Simulation summary

crystal, symmetry, case, method, average volume per atom [A^3/atom]
CuAgNiCo, Pmm2, +1% uniaxial strain parallel to [001], EAM (force field), 13